DFT results

Compound	Space group	System	Functional	Remark	Result
tetragonal InN4Sc2Y	P4mm	-	DFT-PBEsol	-	min. optical phonon freq. at Γ (imag. as negative) 107.7 1/cm
tetragonal Ru3Sc2Ta	P4/mmm	-	DFT-HSE06	-	cell volume per atom 16.0 Å^3/atom
tetragonal Al2AsSb	I-42d	-	WC	doubtful: it includes the strain energy of another functional's geometry	formation energy from the elements -0.29 eV/atom
rhombohedral Li7O6Ta	R3	ε_biax = -0.75% in the (11-20) plane	DFT-PBEsol	-	min. optical phonon freq. at Γ (imag. as negative) 178.6 1/cm; average high-frequency dielectric constant 3.483; mean long-wavelength refractive index 1.866
rhombohedral La2Si2Te	R-3m	-	DFT-PBEsol	-	theoretical density 6.023 g/cm^3; average nearest-neighbor distance 2.866 angstrom; a-axis length 4.188 angstrom; c-axis lattice parameter 25.13 angstrom; average distance from the Si site to its 3 nearest neighbors 2.421 angstrom
Mo2P3	P-6m2	+2.25% biaxial strain in the (0001) plane	DFT-HSE06	-	density of states N(E) averaged over approximately EF ± 0.2 eV 0.140 states/eV per atom; strain-induced change in total energy 14.74 meV per atom; mean biaxial stress (tension positive) 6.671 GPa
rhombohedral FeNaO3	R-3	-	MACE-MPA-0+D3(BJ) (machine-learned potential)	without LO-TO splitting	top zone-centre optical mode 484 1/cm
wurtzite magnesium telluride	P63mc	-	DFT-r2SCAN	-	min. optical phonon freq. at Γ (imag. as negative) 41.86 1/cm; lattice thermal conductivity at 300 K, averaged over x, y and z 16.19 W/(m K); κph(300 K) perpendicular to the c axis 15.13 W/(m K); c-axis component of the lattice thermal conductivity tensor at 300 K 18.31 W/(m K); orientation-averaged phonon thermal conductivity at 300 K for isotopically pure material 17.12 W/(m K)
monoclinic CGe3Si3Sn	Pm	-	DFT-r2SCAN	-	formation energy from the elements 0.33 eV/atom
orthorhombic AsB3PSb	Imm2	-	PBEsol on HSE06 bands+SOC	-	orientation-averaged electron mobility at 300 K 555.4 cm²/(V s); directionally averaged hole mobility at 300 K 4473 cm²/(V s)
B32 lithium aluminide	-	ε_biax = +1.5% in the (110) plane	DFT-HSE06	doubtful: the k-mesh, or the interpolation on it, may be too coarse	density of states N(E) averaged over approximately EF ± 0.2 eV 0.127 states/eV per atom
hexagonal AsC2Hf4Te	P-6m2	-	DFT-PBEsol	-	min. optical phonon freq. at Γ (imag. as negative) 75.59 1/cm; phonon-limited in-plane resistivity ρab at 300 K 19.32 μΩ·cm; phonon-induced electrical resistivity in the c direction at 300 K 56.80 μΩ·cm; electron-phonon coupling constant λ 0.294; electronic mean free path ℓ at 300 K 8.987 nm